Calculated properties

Ba2TiPbO6 (space group #123) by SevenNet-0 (machine-learned potential) (remark: without LO-TO splitting) -> highest-frequency Γ mode without LO–TO splitting 618 cm⁻¹
TaVO5 (space group #63), at 2 GPa by r2SCAN -> theoretical bandgap energy 1.57 eV
NiCu2Al (space group P2/m), +0.5% biaxial strain in the (001) plane by PET-OMat-S (machine-learned potential) -> volume 12.1 A^3/atom
MgInAlO4 (space group #160), +0.8% biaxial strain in the (0001) plane by PBEsol -> strain energy E_s 1.136 meV per atom, mean in-plane normal stress in the tension-positive convention 2.232 GPa
ilmenite-type MgGeO3 by r2SCAN (remark: doubtful) -> m_h* (harmonic average over directions) 1.966 m₀
Li4NbO4 (space group #87), +3% biaxial strain in the (001) plane, other dimensions held by PBEsol -> D(E) averaged from about 0.2 eV below to about 0.2 eV above E_F 0.031 states/eV per atom, strain energy E_s 9.344 meV per atom, mean in-plane normal stress in the tension-positive convention 5.034 GPa
rutile TiO2 (space group #136), -1% biaxial strain in the (001) plane by r2SCAN -> frequency of the lowest Γ-point optical mode (negative values denote imaginary frequencies) 84.09 cm⁻¹, direction-averaged optical dielectric constant 7.036, isotropically averaged refractive index n(λ → ∞) 2.653, birefringence n_∥ − n_⊥ relative to the optic axis 0.201 [experiment: unstrained TiO2 (rutile, P42/mnm): electronic permittivity 7.37 (weighted mean over directions), refractive index 2.9 (larger of the two principal indices), size of the birefringence 0.287 (at 589 nm)]
Li2PbPBi (space group P4mm) by PBE -> D(E) averaged from about 0.2 eV below to about 0.2 eV above E_F 0.401 states/eV per atom
ordered MgI0.5Br1.5, 2D sheet by PET-OMat-S (machine-learned potential) -> average in-plane Young's modulus of the sheet 14.56 N/m
ordered SnS1.25Se0.75 (space group #6), Pm order with 46% unlike pairs by revTPSS (remark: doubtful: it includes the strain energy of another functional's geometry) -> energy per atom referenced to the Pm-ordered phase with 50% unlike pairs 0.140 meV per atom
CoI2 (space group C2/m) by PBE -> D(E) averaged from about 0.4 eV below to about 0.4 eV above E_F 1.080 states/eV per atom, degree of spin polarisation around E_F -24.29 %, maximum local spin moment 1.865 μB
rhombohedral BaTiO3 by GW (G₀W₀@PBEsol) -> theoretical min. direct gap 4.278 eV [experiment: BaTiO3 (tetragonal, P4mm): smallest direct gap 3.13 eV (single crystal, 298 K, from k^2 extrapolation, optical absorption edge)]
HfZr2TiSi8 (space group #38) by r2SCAN -> unit cell dimension a 7.269 Å, b-axis lattice constant 3.643 Å, lattice parameter c 14.50 Å, volumetric mass density 5.480 g/cm³, mean nearest-neighbour (NN) spacing 2.540 Å
GaAl2 (space group Immm) by PBE -> formation energy from the elements 0.03 eV/atom
MnSTe (space group P-6m2) by PBEsol -> magnetization M 0.40 μB/atom
hcp Cd, at 4 GPa by LDA -> D(E) averaged from about 0.2 eV below to about 0.2 eV above E_F 0.194 states/eV per atom, average electron speed at the Fermi level 14.42 10⁵ m/s
CdCr2S4 thiospinel, +1.5% biaxial strain in the (001) plane by PET-OMat-S (machine-learned potential) -> frequency of the lowest Γ-point optical mode (negative values denote imaginary frequencies) 82.39 cm⁻¹
PbSnSeTe (space group P3m1), on the lattice of PbHgSeTe by PBE -> theoretical bandgap energy 0.52 eV
Sc2InAl2N5 (space group #166), -2.4% biaxial strain in the (11-20) plane by PBE -> lattice parameter c 37.19 Å, volumetric mass density 5.336 g/cm³, mean nearest-neighbour (NN) spacing 2.108 Å, minimum first-shell distance around Sc 2.183 Å, longest Sc–X distance (X = first-shell neighbor) 2.212 Å, lattice strain perpendicular to the (11-20) planes 1.339 %
In6GaAlN8 (space group #6) by GFN1-xTB (tight binding) (remark: without LO-TO splitting) -> highest-frequency Γ mode without LO–TO splitting 493 cm⁻¹
ordered Mg0.25Cd0.75Te (space group #156) by revPBE -> second-order elastic constant C33 48.07 GPa, second-order elastic constant C44 8.45 GPa
Pb3C2Ge (space group #156) by PET-OMat-S (machine-learned potential) (remark: doubtful: it includes the strain energy of another functional's geometry) -> formation energy from the elements 1.15 eV/atom
Pb4Nb2O9 (space group P-3m1), at 2 GPa by r2SCAN -> theoretical min. direct gap 2.848 eV
LiCo6P4 (space group #187), +1.5% biaxial strain in the (10-10) plane by PBE -> lattice parameter c 3.380 Å, volumetric mass density 6.408 g/cm³, mean nearest-neighbour (NN) spacing 2.261 Å, minimum first-shell distance around P 2.168 Å, longest P–X distance (X = first-shell neighbor) 2.338 Å, lattice strain perpendicular to the (10-10) planes -1.048 %
Ta3VO10 (space group #25) by PBE+U -> theoretical bandgap energy 1.18 eV
CaAgGaSb2 (space group #156) by PBEsol -> formation energy from the elements -0.34 eV/atom
TiSn2S2Se4 (space group #156), +2% uniaxial strain along [11-20] by LDA -> strain energy E_s 2.841 meV per atom, σ (uniaxial, tension positive) 1.955 GPa
GeSi3O8 (space group C2/m), +2.25% biaxial strain in the (010) plane by LDA -> volume 8.3 A^3/atom
AuAg (space group #59) by PW91+SOC -> D(E) averaged from about 0.2 eV below to about 0.2 eV above E_F 0.297 states/eV per atom, average electron speed at the Fermi level 10.83 10⁵ m/s
ordered WSe0.5Te1.5 (space group #156) by rev-vdW-DF2 -> bulk modulus K 42 GPa
Zr6FeTeS (space group #174) by r2SCAN -> unit cell dimension a 7.624 Å, lattice parameter c 3.526 Å, volumetric mass density 7.138 g/cm³, mean nearest-neighbour (NN) spacing 2.699 Å
FeNiB2 (space group #11), -0.8% uniaxial strain along [001] by PBEsol -> unit cell dimension a 3.933 Å, b-axis lattice constant 3.028 Å, lattice parameter c 5.158 Å, volumetric mass density 7.365 g/cm³, mean nearest-neighbour (NN) spacing 1.944 Å, minimum first-shell distance around Fe 2.066 Å